perovskite terbium chromite by r²SCAN+U → atomic volume 11.0 Å^3/atom
ordered In$_{0.25}$Ga$_{0.75}$Sb$_{0.75}$As$_{0.25}$ (No. 31) by r²SCAN+rVV10 → atomic volume 28.3 Å^3/atom
Hf5TiN6 (C2/m) by r²SCAN → atomic volume 11.3 Å^3/atom
Zr$_{4}$CAs (No. 36) by r²SCAN → atomic volume 18.8 Å^3/atom